According to DFT-r2SCAN, the (110) tetragonal Ba2 F2 O2 Zn1 surface in I4/mmm (outermost layer a half layer of O, subsurface Ba2ZnF2) has an outward displacement of the outermost O atoms relative to the slab centre of -0.17 Å.

At the DFT-r2SCAN level, the (110) monoclinic As2 Ni5 O12 surface in C2/m (outermost layer a half layer of Ni, subsurface O) shows an outward displacement of the outermost Ni atoms relative to the slab centre of -1.04 Å.

According to DFT-r2SCAN, the (001) tetragonal Mn1 Ru1 Si2 Y1 surface in I-4m2 (outermost layer a half layer of Y, subsurface Si) has an outward displacement of the outermost Y atoms relative to the slab centre of -0.38 Å.

At the DFT-r2SCAN level, the (211) cubic B3 Li1 N6 Sr4 surface in Im-3m (outermost layer a half layer of N, subsurface a half layer of Sr2B2, N, a half layer of N and LiSr2B) shows an outward displacement of the outermost N atoms relative to the slab centre of -0.89 Å.

At the DFT-r2SCAN level, the (001) monoclinic O8 Sr1 V4 surface in C2/m (outermost layer a half layer of Sr, subsurface 4 O) shows an outward displacement of the outermost Sr atoms relative to the slab centre of -0.44 Å.

According to DFT-r2SCAN, the (010) surface of Ag2Mo2O7 in P-1 (ending in 2 O over O) has an outward displacement of the outermost O atoms relative to the slab centre of -0.03 Å.

According to DFT-r2SCAN, the (10-10) hexagonal Mg3 Pd2 Ru1 Sn3 surface in P-62m (outermost layer Mg, subsurface Pd) has an outward displacement of the outermost Mg atoms relative to the slab centre of 0.03 Å.

According to r²SCAN+rVV10, the (11-20) surface of Ba3YMnS6 in R-3c (ending in 2 Ba over 2 S) has an outward displacement of the outermost Ba atoms relative to the slab centre of -0.28 Å.

At the DFT-r2SCAN level, the (10-14) rhombohedral As1 Sc2 Se1 surface in R-3m (outermost layer As1 Sc2 Se1, subsurface As1 Sc2 Se1) shows an outward displacement of the outermost Se atoms relative to the slab centre of 0.12 Å and an outward displacement of the outermost As atoms relative to the slab centre of 0.15 Å.

At the DFT-r2SCAN level, the (0001) surface of Co2GaGe2 in P-3m1 (ending in Ge over Co) shows an outward displacement of the outermost Ge atoms relative to the slab centre of 0.00 Å.

At the DFT-r2SCAN level, the (100) surface of CaPdF4 in I4/mcm (ending in 2 F over CaPd) shows an outward displacement of the outermost F atoms relative to the slab centre of -0.04 Å.

At the DFT-r2SCAN level, the (110) surface of NbW5 in Cmmm (ending in half a plane of Nb over W) shows an outward displacement of the outermost Nb atoms relative to the slab centre of -0.17 Å.

According to r²SCAN+U, the (001) Ruddlesden-Popper Sr2MnO4 surface (outermost layer O, subsurface Sr) has an outward displacement of the outermost O atoms relative to the slab centre of -0.01 Å.

According to DFT-r2SCAN, the (111) cubic Ba2 Ir1 O6 Ti1 surface in Fm-3m (outermost layer a half layer of Ir, subsurface BaO3) has an outward displacement of the outermost Ir atoms relative to the slab centre of -0.54 Å.

According to DFT-r2SCAN, the (001) orthorhombic Fe1 Ga1 Mn1 surface in Pnma (outermost layer Mn, subsurface Ga) has an outward displacement of the outermost Mn atoms relative to the slab centre of 0.04 Å.

At the DFT-r2SCAN level, the (100) monoclinic C1 Ga1 N5 Sr4 surface in P21/c (outermost layer N, subsurface C) shows an outward displacement of the outermost N atoms relative to the slab centre of -0.71 Å.